Simulation summary

Within HISS, a C vacancy near the interface of SiO2 on 4H-SiC(11-20) (6.8 Å into the 4H-SiC from interface 2, at a site bonded to 4 Si) (remark: one site in one model; a metastable level in HSE06; the same calculation in HSE06 missed its lab check) is found to have an Et − Ev (0/-1), 4H-SiC of 3.20 eV and an Et − Ev (-1/-2), 4H-SiC of 3.09 eV.